DFT results

Formula & Method & d(Sr-N), centre to ligand [Å] & IAO partial charge of the central Sr atom [e] & Bader charge of the central Sr atom [e] \\
\hline
gaseous Sr(NMe2)2 & PBE0-D3(BJ) & 2.278 & 1.88 & 1.56 \\